Calculated properties

[Eliashberg theory (on r2SCAN's linear response, with PBEsol's spin-orbit correction)] Li2PtGe2 (space group I41/amd), spin-orbit: if heavy: isotropic Migdal–Eliashberg critical temperature = 1.3 K, Tc (anisotropic Eliashberg, r2SCAN, any SOC correction included) = 1.4 K, λ = 0.53, ω_log (r2SCAN, with any SOC correction) = 13.8 meV, γ (r2SCAN, with SOC correction if any) = 5.49 mJ/(mol K²), London magnetic penetration depth of the defect-free crystal (r2SCAN plus any SOC correction) = 45 nm
[Eliashberg theory (on r2SCAN's linear response, with PBEsol's spin-orbit correction)] Hf2Nb9Tc (space group Pmm2), spin-orbit: if heavy: isotropic Migdal–Eliashberg critical temperature = 14.6 K, Tc (anisotropic Eliashberg, r2SCAN, any SOC correction included) = 15.0 K, λ = 1.36, ω_log (r2SCAN, with any SOC correction) = 12.7 meV, γ (r2SCAN, with SOC correction if any) = 84.33 mJ/(mol K²), London magnetic penetration depth of the defect-free crystal (r2SCAN plus any SOC correction) = 59 nm
[isotropic Eliashberg theory in r2SCAN] Mo6IrGe (space group Pm-3): isotropic Migdal–Eliashberg critical temperature = 0.4 K
[isotropic Eliashberg theory in r2SCAN] MgZnGa (space group P63mc): isotropic Migdal–Eliashberg critical temperature = 1.7 K